Relaxed structures from a DFT study of interstitial O near the interface of amorphous HfO2 on amorphous Al2O3

They can include metastable forms and reference structures, such as a clean host or a free molecule. Learned potentials proposed many of the starting structures, and made any amorphous part.

A periodic cell (Al52Hf40O159, charge -1, net moment 1 μB), relaxed in r2SCAN:
251
Lattice="11 0 0 0 11 0 0 0 23.3476" pbc="T T T"
Al 0.984 1.142 0.038
O 0.744 4.765 0.056
Al 7.485 5.3 0.219
Hf 10.386 6.552 0.248
O 5.376 8.657 0.234
Hf 1.368 9.108 0.239
Hf 4.888 2.3 0.366
O 2.387 0.083 0.572
O 9.821 2.898 0.636
O 3.835 5.884 0.634
Hf 8.198 1.744 0.852
O 6.705 6.747 0.985
Hf 7.318 8.774 1.11
O 9.19 7.854 1.205
Hf 4.389 10.201 1.169
O 3.133 8.513 1.261
O 0.731 7.496 1.352
O 8.286 10.826 1.461
O 1.051 1.977 1.627
O 7.497 4.577 1.828
O 5.031 3.733 1.858
O 4.362 1.26 1.972
O 10.027 5.475 2.085
Hf 0.039 3.751 2.228
Hf 5.205 5.698 2.225
O 0.889 9.683 2.357
O 5.984 9.859 2.37
O 6.987 1.754 2.574
Hf 2.435 0.943 2.826
Hf 10.418 8.304 2.898
O 1.693 4.474 2.96
O 3.39 10.228 3.113
O 3.679 6.703 3.242
O 8.238 9.023 3.197
Hf 2.509 8.387 3.316
Hf 8.419 5.198 3.464
Hf 7.339 10.914 3.506
Hf 5.385 2.706 3.644
O 9.58 3.409 3.642
O 6.579 6.429 3.635
O 0.952 7.224 3.941
O 9.356 6.981 4.14
O 3.577 2.035 4.176
O 4.587 4.594 4.194
O 9.04 0.594 4.445
O 1.296 1.044 4.462
O 7.047 3.911 4.484
Hf 2.558 5.356 4.512
Hf 7.514 7.937 4.815
O 10.701 9.234 4.797
O 6.482 1.497 5.063
Hf 8.441 2.473 5.137
O 3.112 8.527 5.228
O 6.689 9.845 5.254
Hf 10.825 0.114 5.438
O 1.972 3.643 5.52
Hf 5.737 5.583 5.671
O 7.771 6.037 5.766
Hf 10.634 7.262 5.903
O 5.74 7.609 5.865
O 10.097 5.079 5.982
O 4.193 0.31 6.055
Hf 2.663 1.735 6.094
O 1.38 6.09 6.082
Hf 4.648 9.328 6.133
O 10.312 2.101 6.185
O 8.745 8.466 6.29
O 3.839 5.831 6.456
O 1.457 0.079 6.793
O 4.459 2.925 6.863
O 8.128 3.212 6.958
Hf 0.675 4.217 6.966
Hf 5.677 1.28 7.156
O 0.964 8.299 7.238
O 9.922 10.642 7.345
O 7.768 0.868 7.357
Hf 7.905 9.866 7.385
Hf 8.518 5.154 7.46
O 6.339 5.091 7.566
Hf 2.58 7.015 7.621
O 1.661 2.512 7.785
O 9.818 6.819 7.819
O 5.859 10.208 7.783
O 3.747 8.74 7.906
Hf 9.456 1.823 8.066
Hf 0.677 9.989 8.319
O 10.133 3.84 8.383
O 1.551 5.391 8.385
O 3.875 0.888 8.621
Hf 4.922 4.108 8.585
O 6.019 2.398 8.876
O 8.35 9.216 9.203
O 0.021 0.88 9.321
O 4.143 5.964 9.277
O 8.411 5.525 9.504
Hf 4.309 10.03 9.451
Hf 2.223 1.737 9.591
O 3.232 3.569 9.655
O 2.145 10.409 9.721
Hf 9.488 7.366 9.756
O 2.234 7.37 9.907
O 0.006 8.755 9.867
O 8.87 2.229 9.955
O 5.799 8.52 10.011
Hf 2.203 5.285 10.266
O 5.888 0.007 10.44
O 0.841 3.795 10.517
Hf 9.618 4.097 10.475
O 5.66 4.047 10.733
Hf 5.606 1.957 10.828
Hf 4.553 7.196 10.843
O 10.588 6.078 10.943
Hf 7.309 9.621 10.974
O 3.726 1.531 11.213
O 3.647 9.014 11.228
Hf 10.225 0.88 11.258
Hf 1.539 8.929 11.317
O 8.43 7.897 11.415
O 1.303 1.473 11.565
O 8.299 0.289 11.703
O 8.289 4.477 11.998
Al 6.559 4.807 12.002
O 3.232 5.99 11.975
O 6.174 6.545 11.972
O 10.188 2.74 12.062
O -0.001 10.145 12.069
Al 0.895 3.207 12.2
O 6.508 2.099 12.629
Al 2.759 1.232 12.703
Al 10.767 6.303 12.713
O 1.131 7.482 12.791
Al 7.534 7.368 12.91
O 6.901 9.121 12.934
O 0.658 4.802 13.07
O 2.135 10.489 13.2
Al 8.154 1.35 13.268
O 2.261 2.932 13.334
O 9.097 6.367 13.514
O 4.269 0.65 13.605
O 9.857 0.773 13.627
Al 2.756 6.629 13.596
O 6.617 4.64 13.792
Al 0.348 10.699 13.842
Al 8.399 4.569 13.934
O 3.541 8.219 13.957
Al 5.662 1.545 14.115
O 8.656 2.832 14.244
Al 3.591 10.038 14.241
O 4.394 5.889 14.426
O 7.055 0.477 14.453
Al 6.856 9.713 14.614
Al 1.548 4.108 14.663
O 6.773 7.328 14.688
O 0.872 1.22 14.874
Al 10.23 2.137 14.896
O 1.969 5.862 15.045
Al 4.908 7.556 14.965
Al 5.421 4.636 15.074
O 5.196 9.495 15.239
O 10.805 9.663 15.173
O 5.293 2.821 15.273
O 10.857 3.831 15.333
O 8.229 9.184 15.605
O 8.458 5.201 15.768
O 3.076 10.822 15.763
Al 8.209 7.303 15.852
Al 2.2 1.374 16.024
O 2.428 3.215 15.955
O 9.977 7.107 16.17
O 9.629 1.209 16.28
Al 9.335 10.413 16.343
Al 10.267 5.204 16.423
Al 0.057 8.476 16.448
O 4.283 7.364 16.625
O 5.892 4.943 16.802
Al 2.329 6.314 16.777
Al 5.566 2.363 17.021
Al 4.347 10.314 16.999
O 1.645 7.999 17.058
O 5.379 0.688 17.18
O 7.3 2.836 17.309
Al 7.633 4.653 17.299
O 0.728 5.635 17.333
O 7.378 7.13 17.453
Al 8.528 1.619 17.564
O 10.415 9.738 17.628
O 8.048 10.937 17.613
O 2.429 1.592 17.734
Al 2.609 3.409 17.776
Al 5.606 7.566 17.763
O 9.629 4.382 17.937
O 3.18 5.213 17.881
O 5.531 9.302 18.03
O 4.454 3.155 18.088
O 2.946 10.181 18.223
Al 4.861 4.87 18.408
Al 2.06 8.759 18.584
Al 6.911 10.204 18.714
O 1.164 3.629 18.874
Al 0.212 5.151 18.994
O 9.24 1.963 19.119
O 7.618 5.031 19.079
O 5.377 6.475 19.087
Al 8.013 6.903 19.229
Al 2.658 0.705 19.263
Al 10.712 10.43 19.274
O 9.756 6.715 19.442
O 7.774 8.81 19.457
O 0.838 0.73 19.622
Al 8.906 3.773 19.555
O 3.134 7.97 19.69
O 0.673 8.997 19.691
O 6.804 0.489 20.038
O 1.113 6.331 20.068
Al 0.869 2.478 20.229
O 2.673 2.259 20.298
O 5.098 4.365 20.276
Al 10.916 7.571 20.421
O 3.816 10.918 20.43
O 9.483 10.656 20.502
Al 8.379 1.208 20.559
O 10.402 3.994 20.596
Al 4.006 9.12 20.721
O 7.883 2.969 20.788
Al 2.703 6.612 20.835
Al 5.72 6.028 20.872
O 7.25 6.934 20.93
O 5.673 9.491 21.04
Al 3.694 3.385 21.101
Al 7.189 8.665 21.123
Al 5.37 0.362 21.21
O 2.808 4.934 21.391
O 5.089 2.217 21.467
Al 6.401 3.438 21.479
O 4.444 7.075 21.533
O 0.53 2.277 22.057
O 10.656 7.992 22.125
O 2.969 9.209 22.193
O 6.287 4.992 22.302
Al 9.425 10.38 22.272
O 8.573 0.947 22.353
Al 10.434 3.753 22.452
O 2.17 7.273 22.492
O 8.066 9.241 22.535
O 9.113 5.154 22.788
O 5.275 0.339 23.045
O 3.28 3.225 23.011
O 10.994 10.639 23.065
O 6.797 2.754 23.232
Al 2.568 4.869 23.165
Al 3.95 7.544 23.221

A periodic cell (Al52Hf40O159, charge -2), relaxed in r2SCAN:
251
Lattice="11 0 0 0 11 0 0 0 23.3476" pbc="T T T"
Al 7.556 5.527 0.135
Al 4.662 7.398 0.057
O 5.641 8.924 0.07
O 0.737 4.589 0.211
O 2.434 10.931 0.215
Hf 4.823 2.344 0.349
Hf 10.674 6.604 0.41
O 9.732 2.937 0.607
O 3.931 5.827 0.698
Hf 8.192 1.678 0.767
O 6.352 6.805 0.835
O 3.348 8.434 0.95
Hf 7.446 8.924 1.132
Hf 4.409 10.245 1.093
O 9.192 7.821 1.268
O 1.103 1.904 1.529
O 0.748 8.19 1.532
O 8.264 10.78 1.492
O 7.555 4.851 1.763
O 4.146 1.245 1.855
O 5.13 3.651 1.902
O 10.231 5.536 2.131
Hf 0.119 3.715 2.156
Hf 5.266 5.59 2.262
O 5.927 9.867 2.429
O 6.94 1.702 2.54
O 3.15 10.146 2.83
Hf 2.299 0.919 2.895
O 1.714 4.377 3.059
Hf 2.552 8.242 3.131
Hf 10.385 8.618 3.061
O 3.686 6.606 3.229
O 0.444 10.416 3.2
O 8.244 9.091 3.283
O 9.595 3.419 3.548
Hf 8.511 5.251 3.45
O 6.607 6.462 3.625
Hf 7.277 10.929 3.575
Hf 5.428 2.663 3.686
O 0.938 7.389 3.931
O 9.371 7.034 4.138
O 3.67 1.902 4.199
O 4.625 4.538 4.241
O 9.021 0.618 4.427
O 7.098 3.911 4.402
O 1.333 1.384 4.571
Hf 2.625 5.286 4.58
Hf 7.523 7.921 4.851
O 3.231 8.62 4.991
O 6.533 1.489 5.083
Hf 8.517 2.508 5.089
O 10.524 9.124 5.106
Hf 10.9 0.099 5.199
O 6.695 9.832 5.316
O 2.126 3.644 5.636
Hf 5.769 5.556 5.684
O 7.801 5.968 5.731
O 10.087 4.981 5.931
Hf 10.629 7.221 5.931
O 5.757 7.567 5.883
O 4.244 0.271 6.095
Hf 2.711 1.692 6.13
O 1.367 6.049 6.053
Hf 4.654 9.28 6.125
O 10.331 2.086 6.155
O 3.848 5.86 6.43
O 8.616 8.302 6.46
O 1.47 10.994 6.67
O 4.523 2.909 6.902
O 8.125 3.172 6.935
Hf 0.667 4.148 6.946
Hf 5.716 1.249 7.191
O 1.009 8.239 7.245
O 9.907 10.634 7.312
O 7.758 0.846 7.432
Hf 8.533 5.098 7.447
Hf 7.914 9.84 7.425
O 6.352 5.071 7.575
Hf 2.565 6.952 7.656
O 1.635 2.427 7.8
O 9.9 6.708 7.841
O 5.865 10.176 7.837
O 3.739 8.685 7.878
Hf 9.483 1.761 8.023
Hf 0.659 9.978 8.221
O 10.135 3.806 8.37
O 1.577 5.295 8.368
O 3.877 0.862 8.636
Hf 4.962 4.064 8.624
O 6.039 2.352 8.933
O 8.365 9.203 9.245
O 0.027 0.833 9.312
O 4.158 5.92 9.287
Hf 4.305 9.988 9.429
O 8.397 5.492 9.49
Hf 2.211 1.687 9.604
O 3.245 3.517 9.652
Hf 9.48 7.333 9.749
O 2.132 10.37 9.671
O 0.003 8.72 9.811
O 8.899 2.189 9.932
O 2.213 7.297 9.88
O 5.797 8.482 10.021
Hf 2.217 5.224 10.262
O 0.837 3.765 10.519
Hf 9.604 4.063 10.459
O 5.842 10.959 10.498
O 5.648 4.015 10.765
Hf 4.552 7.16 10.849
Hf 5.582 1.914 10.869
O 10.568 6.052 10.938
Hf 7.301 9.597 10.987
Hf 10.203 0.864 11.235
O 3.701 1.5 11.246
O 3.612 8.964 11.196
Hf 1.502 8.892 11.256
O 8.425 7.866 11.423
O 1.278 1.448 11.576
O 8.274 0.283 11.706
O 8.281 4.451 11.993
Al 6.558 4.785 12.017
O 3.223 5.957 11.98
O 6.167 6.524 11.982
O 10.987 10.119 12.04
O 10.166 2.722 12.05
Al 0.868 3.184 12.204
Al 2.733 1.218 12.73
O 6.483 2.084 12.663
Al 10.756 6.281 12.704
O 1.122 7.459 12.766
Al 7.532 7.346 12.922
O 6.904 9.1 12.946
O 0.628 4.776 13.076
O 2.117 10.49 13.22
Al 8.143 1.346 13.272
O 2.233 2.918 13.338
O 9.093 6.345 13.509
O 9.849 0.772 13.617
Al 2.745 6.62 13.594
O 4.229 0.664 13.678
O 6.624 4.651 13.804
Al 0.329 10.688 13.818
Al 8.402 4.569 13.95
O 3.524 8.209 13.964
Al 5.649 1.536 14.168
O 8.653 2.83 14.245
Al 3.554 10.025 14.274
O 4.388 5.891 14.442
O 7.054 0.466 14.463
Al 6.84 9.703 14.62
Al 1.53 4.091 14.668
O 6.766 7.321 14.702
O 0.852 1.206 14.889
Al 10.218 2.132 14.909
O 1.95 5.845 15.04
Al 4.901 7.558 14.975
Al 5.438 4.66 15.097
O 10.76 9.649 15.12
O 5.177 9.499 15.23
O 5.299 2.856 15.277
O 10.846 3.831 15.363
O 8.196 9.181 15.63
O 8.444 5.211 15.781
O 3.016 10.756 15.821
Al 8.191 7.295 15.885
Al 2.189 1.355 16.03
O 2.413 3.194 15.955
O 9.965 7.116 16.163
O 9.587 1.215 16.283
Al 9.29 10.424 16.335
Al 0.043 8.493 16.405
Al 10.254 5.213 16.453
O 4.309 7.386 16.637
O 5.902 4.94 16.832
Al 2.304 6.313 16.767
Al 5.557 2.402 17.025
O 1.657 8.027 16.96
Al 4.359 10.315 17.005
O 5.334 0.728 17.072
O 7.288 2.842 17.351
Al 7.651 4.667 17.351
O 0.699 5.697 17.378
O 7.386 7.13 17.492
Al 8.515 1.625 17.597
O 10.416 9.774 17.568
O 8.032 10.941 17.65
O 2.419 1.584 17.735
Al 2.595 3.415 17.779
O 3.179 5.205 17.824
Al 5.605 7.585 17.798
O 9.573 4.397 17.934
O 5.567 9.337 18.018
O 4.436 3.16 18.103
Al 4.842 4.884 18.427
O 3.023 10.147 18.353
Al 2.095 8.677 18.526
O 1.12 3.674 18.844
Al 6.942 10.185 18.786
O 9.261 1.974 19.138
Al 0.239 5.241 19.072
O 5.442 6.467 19.104
O 7.622 5.026 19.156
Al 10.758 10.464 19.198
Al 2.646 0.785 19.294
Al 7.975 6.904 19.307
O 9.73 6.743 19.485
O 3.28 7.83 19.475
O 7.736 8.789 19.538
O 0.843 0.776 19.622
Al 8.922 3.78 19.587
O 0.687 9.008 19.563
O 6.831 0.501 20.078
O 1.106 6.468 20.122
Al 0.849 2.541 20.224
O 2.65 2.373 20.279
O 5.096 4.378 20.278
Al 10.876 7.674 20.416
Al 3.88 9.271 20.411
O 9.525 10.621 20.423
O 3.768 0.072 20.486
Al 8.442 1.169 20.598
O 10.418 4.066 20.613
O 7.957 2.945 20.864
Al 5.692 6.005 20.882
O 5.55 9.514 20.9
Al 2.66 6.852 21.017
O 7.198 6.955 21.018
Al 3.664 3.496 21.122
Al 5.352 0.417 21.209
Al 7.055 8.686 21.2
O 2.792 5.055 21.34
O 5.068 2.268 21.459
Al 6.437 3.412 21.501
O 2.616 8.786 21.567
O 4.454 7.004 21.69
O 0.498 2.289 22.027
O 10.638 8.304 22.08
Al 9.577 10.162 22.163
O 6.388 4.975 22.281
O 8.662 0.81 22.357
Al 10.437 3.793 22.48
O 8.09 9.229 22.512
O 9.264 5.409 22.836
O 1.633 6.789 22.849
O 5.306 0.416 23.022
O 3.287 3.368 22.987
O 0.043 10.628 23.039
Al 2.509 5.094 23.12
O 6.786 2.706 23.235
Hf 1.526 9.068 23.159
Al 1.038 1.093 23.271

A periodic cell (Al52Hf40O159, charge -2), relaxed in r2SCAN:
251
Lattice="11 0 0 0 11 0 0 0 23.3476" pbc="T T T"
Al 4.388 7.515 0.01
Al 7.655 4.698 0.064
O 2.361 10.846 0.099
O 0.721 4.407 0.268
Hf 4.929 2.459 0.373
Hf 10.525 6.481 0.475
O 9.675 2.797 0.637
O 3.84 5.882 0.622
Hf 8.149 1.519 0.72
O 5.922 7.371 1.011
Hf 4.281 10.354 0.99
O 3.172 8.459 1.08
Hf 7.443 8.83 1.182
O 9.139 7.777 1.323
O 8.333 10.724 1.544
O 1.033 1.814 1.552
O 0.607 8.222 1.583
O 3.957 1.339 1.67
O 7.411 5.174 1.719
O 5.123 3.787 1.902
Hf 0.076 3.62 2.196
O 10.148 5.444 2.157
Hf 5.183 5.784 2.22
O 5.909 9.912 2.161
O 6.765 1.68 2.417
O 3.216 10.221 2.847
Hf 2.278 0.942 2.94
O 1.635 4.344 3.098
Hf 2.441 8.347 3.142
Hf 10.303 8.646 3.102
O 3.552 6.663 3.215
O 8.123 9.059 3.265
O 0.542 10.371 3.289
Hf 8.426 5.285 3.47
Hf 7.181 10.936 3.511
O 9.488 3.418 3.558
Hf 5.404 2.76 3.682
O 6.499 6.489 3.687
O 0.832 7.428 3.968
O 9.289 7.047 4.148
O 3.665 1.939 4.17
O 4.558 4.601 4.257
O 8.953 0.598 4.372
O 7.056 3.926 4.387
O 1.289 1.443 4.597
Hf 2.575 5.326 4.571
Hf 7.418 7.948 4.877
O 6.497 1.511 5.025
O 3.148 8.661 5.004
Hf 8.454 2.482 5.101
O 10.393 9.16 5.132
O 6.457 9.824 5.108
Hf 10.864 0.122 5.228
O 2.115 3.683 5.662
Hf 5.694 5.586 5.728
O 7.746 5.979 5.737
Hf 10.597 7.24 5.925
O 10.065 5.024 5.954
O 5.697 7.588 5.968
O 4.205 0.319 6.093
Hf 2.681 1.732 6.149
O 10.265 2.061 6.136
O 1.327 6.086 6.057
Hf 4.592 9.322 6.098
O 3.782 5.916 6.427
O 8.469 8.37 6.487
O 1.432 0.016 6.671
O 4.529 2.947 6.924
O 8.095 3.202 6.939
Hf 0.657 4.197 6.964
Hf 5.684 1.271 7.203
O 0.966 8.272 7.24
O 7.743 0.87 7.352
O 9.888 10.653 7.36
Hf 8.498 5.126 7.453
Hf 7.907 9.87 7.541
O 6.32 5.09 7.607
Hf 2.532 7.004 7.661
O 1.597 2.452 7.802
O 9.831 6.776 7.831
O 5.856 10.2 7.81
O 3.699 8.731 7.885
Hf 9.462 1.78 8.028
Hf 0.65 10.003 8.252
O 10.12 3.815 8.363
O 1.534 5.351 8.384
O 3.83 0.869 8.602
Hf 4.989 4.037 8.697
O 6.022 2.299 8.986
O 0.015 0.857 9.329
O 4.168 5.906 9.314
O 8.411 9.263 9.325
Hf 4.285 10.015 9.431
O 8.406 5.497 9.503
Hf 2.196 1.714 9.616
O 3.229 3.537 9.64
O 2.12 10.396 9.697
Hf 9.496 7.338 9.774
O 0.024 8.717 9.824
O 8.881 2.197 9.937
O 2.253 7.327 9.887
O 5.8 8.494 10
Hf 2.223 5.244 10.263
O 0.853 3.759 10.514
Hf 9.623 4.061 10.455
O 5.835 10.952 10.495
O 5.667 3.977 10.803
Hf 4.544 7.184 10.839
O 10.595 6.05 10.934
Hf 5.627 1.885 10.988
Hf 7.284 9.599 11.025
O 3.715 1.513 11.238
O 3.624 8.999 11.208
Hf 10.184 0.873 11.263
Hf 1.51 8.93 11.288
O 8.428 7.853 11.428
O 1.283 1.449 11.582
O 8.245 0.301 11.721
O 8.307 4.449 11.983
Al 6.587 4.805 12.006
O 3.228 5.958 11.972
O 6.171 6.532 11.956
O 10.957 10.117 12.046
O 10.18 2.739 12.052
Al 0.884 3.188 12.207
Al 2.748 1.218 12.728
Al 10.78 6.283 12.704
O 6.446 2.015 12.8
O 1.132 7.465 12.766
Al 7.541 7.32 12.923
O 6.914 9.071 12.956
O 0.66 4.785 13.074
O 2.097 10.464 13.167
Al 8.105 1.325 13.325
O 2.242 2.91 13.343
O 9.123 6.344 13.513
O 9.856 0.774 13.611
Al 2.748 6.607 13.584
O 4.217 0.622 13.672
O 6.693 4.727 13.784
Al 0.323 10.676 13.833
Al 8.451 4.555 13.934
O 3.506 8.198 13.951
Al 3.521 10 14.225
O 8.664 2.82 14.265
Al 5.608 1.382 14.432
O 4.415 5.917 14.401
O 7.118 0.376 14.507
Al 6.876 9.624 14.644
Al 1.565 4.07 14.677
O 6.786 7.331 14.713
O 0.86 1.186 14.905
Al 10.23 2.109 14.918
Al 5.482 4.709 15.036
O 1.995 5.83 15.046
Al 4.9 7.569 14.96
O 10.799 9.625 15.144
O 5.297 2.962 15.184
O 5.175 9.469 15.186
O 10.872 3.812 15.346
O 8.24 9.129 15.653
O 8.496 5.208 15.773
O 2.971 10.695 15.774
Al 8.25 7.264 15.876
O 2.429 3.155 15.965
Al 2.197 1.309 16.061
O 10.027 7.104 16.189
O 9.589 1.177 16.288
Al 10.311 5.203 16.435
Al 9.28 10.39 16.38
O 5.297 0.84 16.459
Al 0.109 8.493 16.454
O 4.332 7.36 16.631
O 5.942 4.904 16.798
Al 2.361 6.325 16.774
Al 5.578 2.494 16.898
Al 4.428 10.345 16.866
O 1.724 8.035 17.046
O 7.312 2.82 17.302
Al 7.695 4.638 17.319
O 0.769 5.653 17.343
O 7.427 7.08 17.477
Al 8.508 1.586 17.592
O 10.431 9.763 17.599
O 7.996 10.923 17.678
O 2.487 1.567 17.771
Al 2.643 3.383 17.77
O 3.226 5.181 17.822
Al 5.632 7.623 17.785
O 5.693 9.397 17.843
O 9.643 4.376 17.921
O 4.504 3.119 18.093
O 3.177 10.254 18.259
Al 4.89 4.872 18.369
Al 2.295 8.79 18.556
O 1.209 3.65 18.866
Al 6.957 10.115 18.886
Al 0.297 5.212 19.028
O 9.284 1.964 19.114
O 7.67 4.97 19.125
O 5.469 6.446 19.05
Al 8.113 6.859 19.215
Al 10.819 10.444 19.213
Al 2.759 0.705 19.351
O 9.861 6.657 19.448
O 7.992 8.755 19.448
O 3.463 7.963 19.522
O 0.924 0.738 19.629
Al 9.004 3.755 19.568
O 0.81 9.024 19.555
O 6.848 0.607 20.026
O 1.214 6.448 20.025
Al 0.915 2.491 20.222
O 5.1 4.384 20.24
O 2.729 2.31 20.331
Al 10.992 7.661 20.364
O 9.568 10.633 20.428
Al 8.47 1.175 20.565
O 10.499 3.975 20.608
O 5.851 9.5 20.568
O 3.83 10.907 20.661
Al 5.777 6.037 20.816
Al 2.792 6.79 20.784
O 7.998 2.964 20.866
O 7.314 6.907 20.878
Al 4.118 9.067 20.974
Al 7.261 8.611 21.069
Al 5.453 0.425 21.249
Al 3.671 3.503 21.166
Al 6.412 3.495 21.27
O 2.791 5.076 21.369
O 5.141 2.295 21.5
O 4.526 7.022 21.587
O 2.498 8.443 21.65
O 0.5 2.177 22.023
O 10.556 8.304 21.99
Al 9.554 10.077 22.144
O 6.402 5.014 22.207
O 8.582 0.739 22.309
Al 10.476 3.655 22.486
O 8.006 9.175 22.546
O 4.776 9.185 22.75
O 9.291 5.123 22.816
O 3.344 3.394 22.99
O 5.62 0.54 23.106
Al 2.419 5.086 23.148
O 1.387 6.678 23.093
O 10.938 10.563 23.114
Hf 1.402 8.961 23.197
Al 0.979 0.998 23.29
O 6.973 2.993 23.317
